Task: estimate the DFT (r2SCAN) result for LaIn2NC2 (space group P-3m1).
Answer: wavenumber of the lowest-lying optical phonon at the Brillouin zone centre (negative if imaginary) -201.4 cm⁻¹

Task: estimate the PET-OMat-S (machine-learned potential) result for CoPdNi4 (space group P3m1) (+2.4% uniaxial strain along [11-20]).
Answer: wavenumber of the lowest-lying optical phonon at the Brillouin zone centre (negative if imaginary) 63.79 cm⁻¹

Q: What does PET-OMat-S (machine-learned potential) give for Cd2Ge2AsP2Sb (space group C2) (on the lattice of Cd2Sn2AsP2Sb)?
A: The wavenumber of the lowest-lying optical phonon at the Brillouin zone centre (negative if imaginary) is 50.90 cm⁻¹.

Q: What does hybrid DFT (HSE06) give for ordered Zn0.75Cd0.25S (space group Amm2)?
A: The wavenumber of the lowest-lying optical phonon at the Brillouin zone centre (negative if imaginary) is 31.77 cm⁻¹.

Q: What does SevenNet-0 (machine-learned potential) give for Ba3MgO (space group Pm-3m) (+2% biaxial strain in the (001) plane, other dimensions held)?
A: The wavenumber of the lowest-lying optical phonon at the Brillouin zone centre (negative if imaginary) is 51.22 cm⁻¹.

Task: estimate the DFT (PBEsol) result for LaLuSbTe (space group R3m).
Answer: wavenumber of the lowest-lying optical phonon at the Brillouin zone centre (negative if imaginary) 94.08 cm⁻¹, e-ph resistivity at room temperature (I ∥ ab) 21.12 micro-ohm cm, phonon resistivity ρph parallel to c at room temperature 18.85 micro-ohm cm, electron-phonon interaction constant lambda 0.247 and mean free path of electrons at room temperature 10.03 nm

Q: What does DFT (r2SCAN) give for ZrGe4SiN8 (space group R3m)?
A: The wavenumber of the lowest-lying optical phonon at the Brillouin zone centre (negative if imaginary) is 91.90 cm⁻¹, the isotropic average of the lattice thermal conductivity tensor at room temperature is 7.827 W m-1 K-1, the lattice thermal conductivity perpendicular to the c axis at room temperature is 7.731 W m-1 K-1, the lattice thermal conductivity in the c direction at room temperature is 8.017 W m-1 K-1 and the lattice thermal conductivity (κxx + κyy + κzz)/3 at room temperature with one isotope per element is 7.956 W m-1 K-1.

Q: What does PET-OMat-S (machine-learned potential) give for Ta3AuZn2 (space group P4/mmm) (keeping the Ta3CuZn2 lattice)?
A: The wavenumber of the lowest-lying optical phonon at the Brillouin zone centre (negative if imaginary) is 76.09 cm⁻¹.